formula & symmetry & system & functional & remark & result & experiment \\
\hline
triclinic F3O4PPb3 & P1 & - & GGA-PBEsol & - & ρ 6.299 g cm⁻³; mean distance to the closest neighbouring atom 1.944 Å; length of lattice vector a 4.570 Å; lattice constant b 7.160 Å; lattice constant c 7.366 Å; average nearest-neighbor distance at the 3-coordinate Pb site 2.365 Å & - \\
MgScIrNi & F-43m & - & r²SCAN & - & ρ 8.739 g cm⁻³; mean distance to the closest neighbouring atom 2.703 Å; length of lattice vector a 6.243 Å; average nearest-neighbor distance at the 8-coordinate Ir site 2.703 Å & - \\
hexagonal Al3LaNi2 & P6/mmm & - & r²SCAN & - & ρ 5.557 g cm⁻³; mean distance to the closest neighbouring atom 2.637 Å; length of lattice vector a 5.371 Å; lattice constant c 4.034 Å; average nearest-neighbor distance at the 6-coordinate Ni site 2.544 Å & - \\
orthorhombic rhodium monophosphide & Cmcm & - & GGA-PBEsol & - & ρ 7.361 g cm⁻³; mean distance to the closest neighbouring atom 2.290 Å; length of lattice vector a 3.544 Å; lattice constant b 7.832 Å; lattice constant c 4.352 Å; average nearest-neighbor distance at the 5-coordinate Rh site 2.368 Å & - \\
VS & Cm & - & r²SCAN & - & ρ 4.903 g cm⁻³; mean distance to the closest neighbouring atom 2.291 Å; length of lattice vector a 8.029 Å; lattice constant b 3.101 Å; lattice constant c 4.645 Å; cell angle beta (conventional cell) 103.6 deg & VS (hexagonal, P63/mmc): density 4.89 g/cm³ (theoretical density) \\
rhombohedral AgAl4LaS8 & R3m & - & r²SCAN & - & ρ 3.528 g cm⁻³; mean distance to the closest neighbouring atom 2.426 Å; length of lattice vector a 7.026 Å; lattice constant c 20.19 Å; mean first-shell distance ⟨R⟩ for the Al site 2.425 Å & - \\
cubic dicobalt silicide & Fm-3m & - & GGA-PBEsol & - & ρ 6.873 g cm⁻³; mean distance to the closest neighbouring atom 2.254 Å; length of lattice vector a 5.205 Å; average nearest-neighbor distance at the 4-coordinate Co site 2.254 Å & Co2Si (Pnma): density 7.28 g/cm³ (273 K) \\
cubic hafnium(IV) nitride & - & uniaxial strain ε = -1.5% along [110] & r²SCAN & - & ρ 13.10 g cm⁻³; mean distance to the closest neighbouring atom 2.182 Å; d_min(Hf–first shell) 2.182 Å; distance from Hf to its farthest first-shell neighbor 2.485 Å; average transverse strain 0.429 % & unstrained Hf3N4 (cubic (c-Hf3N4), I-43d): density 13.06 g/cm³ \\
rhombohedral Cl6SnZn & R-3 & - & r²SCAN & - & ρ 3.551 g cm⁻³; mean distance to the closest neighbouring atom 2.465 Å; length of lattice vector a 6.181 Å; lattice constant c 16.82 Å; average nearest-neighbor distance at the 6-coordinate Zn site 2.472 Å & - \\
orthorhombic Li2Se3Sn & Imm2 & - & HSE & - & ρ 3.990 g cm⁻³; mean distance to the closest neighbouring atom 2.515 Å; length of lattice vector a 4.104 Å; lattice constant b 12.52 Å; lattice constant c 5.988 Å; average nearest-neighbor distance at the 4-coordinate Sn site 2.554 Å & Li2Se3Sn (monoclinic): density 4.078 g/cm³ (single crystal, calculated from X-ray cell) \\
Ge5S4Te & I-4m2 & - & GGA-PBEsol & - & ρ 4.840 g cm⁻³; mean distance to the closest neighbouring atom 2.552 Å; length of lattice vector a 4.870 Å; lattice constant c 17.91 Å; average nearest-neighbor distance at the 4-coordinate Ge site 2.615 Å & - \\
tetragonal LuMg2Sr & P4/mmm & - & GGA-PBEsol & - & ρ 4.372 g cm⁻³; mean distance to the closest neighbouring atom 3.300 Å; length of lattice vector a 3.857 Å; lattice constant c 7.944 Å; average nearest-neighbor distance at the 8-coordinate Lu site 3.218 Å & - \\
trigonal Cd2MgTe6Zn3 & P3m1 & - & r²SCAN & - & ρ 5.303 g cm⁻³; mean distance to the closest neighbouring atom 2.709 Å; length of lattice vector a 4.460 Å; lattice constant c 22.01 Å; average nearest-neighbor distance at the 4-coordinate Te site 2.740 Å & - \\
Mg4ScAg3 & Im-3m & - & r²SCAN & - & ρ 4.984 g cm⁻³; mean distance to the closest neighbouring atom 2.932 Å; length of lattice vector a 6.771 Å; average nearest-neighbor distance around Sc (CN = 8) 2.932 Å; average nearest-neighbor distance around Ag (CN = 8) 2.932 Å & - \\
hexagonal CuSnSr & P6_3/mmc & - & GGA-PBEsol & - & ρ 5.682 g cm⁻³; mean distance to the closest neighbouring atom 2.851 Å; length of lattice vector a 4.412 Å; lattice constant c 9.359 Å; average nearest-neighbor distance at the 3-coordinate Sn site 2.547 Å & - \\
tetragonal Al3As5B2 & I-4m2 & - & r²SCAN & - & ρ 4.176 g cm⁻³; mean distance to the closest neighbouring atom 2.291 Å; length of lattice vector a 3.728 Å; lattice constant c 27.31 Å; average nearest-neighbor distance at the 4-coordinate B site 2.184 Å & - \\
tetragonal CoRhZr2 & P4/mmm & - & r²SCAN & - & ρ 8.351 g cm⁻³; mean distance to the closest neighbouring atom 2.801 Å; length of lattice vector a 3.258 Å; lattice constant c 6.449 Å; average nearest-neighbor distance at the 8-coordinate Co site 2.791 Å & - \\
cubic AuHfPd4 & F-43m & - & r²SCAN & - & ρ 13.53 g cm⁻³; mean distance to the closest neighbouring atom 2.737 Å; length of lattice vector a 7.327 Å; average nearest-neighbor distance at the 6-coordinate Pd site 2.591 Å & - \\
tetragonal ordered Cd0.8Hg0.2Se & I-4m2 & - & r²SCAN & - & ρ 5.987 g cm⁻³; mean distance to the closest neighbouring atom 2.658 Å; length of lattice vector a 4.349 Å; lattice constant c 30.66 Å; average nearest-neighbor distance at the 4-coordinate Se site 2.660 Å & - \\
rhombohedral ordered AlTe0.5S0.5 & R3m & - & GGA-PBEsol & - & ρ 4.273 g cm⁻³; mean distance to the closest neighbouring atom 2.669 Å; length of lattice vector a 3.759 Å; lattice constant c 20.35 Å; average nearest-neighbor distance at the 6-coordinate Al site 2.762 Å & - \\
cubic FeHf2Mo & Fm-3m & - & r²SCAN & - & ρ 12.67 g cm⁻³; mean distance to the closest neighbouring atom 2.788 Å; length of lattice vector a 6.438 Å; average nearest-neighbor distance at the 8-coordinate Hf site 2.788 Å & - \\
trigonal AuBi2Ni & P-3m1 & - & r²SCAN & - & ρ 12.45 g cm⁻³; mean distance to the closest neighbouring atom 2.748 Å; length of lattice vector a 4.361 Å; lattice constant c 5.456 Å; average nearest-neighbor distance at the 6-coordinate Bi site 2.870 Å & - \\
rhombohedral Al5Zn3 & R-3m & - & r²SCAN & - & ρ 4.439 g cm⁻³; mean distance to the closest neighbouring atom 2.767 Å; length of lattice vector a 5.659 Å; lattice constant c 13.40 Å; average nearest-neighbor distance at the 6-coordinate Al site 2.767 Å & - \\
rhombohedral ordered Sn0.7Si0.3 & R3m & - & GGA-PBEsol & - & ρ 5.067 g cm⁻³; mean distance to the closest neighbouring atom 2.626 Å; length of lattice vector a 4.390 Å; lattice constant c 53.92 Å; average nearest-neighbor distance at the 4-coordinate Sn site 2.733 Å & - \\
Cs2MoCl5 & P4/mmm & - & HSE & not the ground state & ρ 3.112 g cm⁻³; mean distance to the closest neighbouring atom 2.753 Å; length of lattice vector a 7.611 Å; lattice constant c 4.966 Å; mean first-shell distance ⟨R⟩ for the Cl site 2.454 Å & - \\
YNiGe & P4/nmm & - & r²SCAN & - & ρ 6.629 g cm⁻³; mean distance to the closest neighbouring atom 2.589 Å; length of lattice vector a 4.143 Å; lattice constant c 6.428 Å; average nearest-neighbor distance at the 10-coordinate Y site 2.989 Å & - \\
rhombohedral Cd2Hg3SSe4 & R3m & - & r²SCAN & - & ρ 6.833 g cm⁻³; mean distance to the closest neighbouring atom 2.636 Å; length of lattice vector a 4.323 Å; lattice constant c 52.90 Å; average nearest-neighbor distance at the 4-coordinate Hg site 2.658 Å & - \\
triclinic Ba4GeS7SeSn & P1 & - & r²SCAN & - & ρ 4.188 g cm⁻³; mean distance to the closest neighbouring atom 2.554 Å; length of lattice vector a 7.003 Å; lattice constant b 7.009 Å; lattice constant c 8.911 Å; average nearest-neighbor distance around Sn (CN = 4) 2.380 Å & - \\
orthorhombic vanadium carbide & Cmcm & - & GGA-PBEsol & - & ρ 6.372 g cm⁻³; mean distance to the closest neighbouring atom 2.008 Å; length of lattice vector a 2.944 Å; lattice constant b 7.525 Å; lattice constant c 2.963 Å; average nearest-neighbor distance at the 2-coordinate C site 1.877 Å & VC (face-centred cubic, Fm-3m): density 5.77 g/cm³ \\
orthorhombic Ag2Mo2RhRu3 & Amm2 & - & r²SCAN & - & ρ 11.43 g cm⁻³; mean distance to the closest neighbouring atom 2.647 Å; length of lattice vector a 4.403 Å; lattice constant b 5.494 Å; lattice constant c 9.773 Å; average nearest-neighbor distance at the 12-coordinate Ag site 2.773 Å & - \\
monoclinic GeNi2Ru2Si3Sr2 & C2 & - & r²SCAN & - & ρ 6.085 g cm⁻³; mean distance to the closest neighbouring atom 2.508 Å; length of lattice vector a 5.701 Å; lattice constant b 10.94 Å; lattice constant c 5.704 Å; cell angle beta (conventional cell) 90.16 deg & - \\
hexagonal AgAsLi2 & P6_3/mmc & - & r²SCAN & - & ρ 4.793 g cm⁻³; mean distance to the closest neighbouring atom 2.596 Å; length of lattice vector a 4.482 Å; lattice constant c 7.834 Å; average nearest-neighbor distance at the 3-coordinate Ag site 2.588 Å & - \\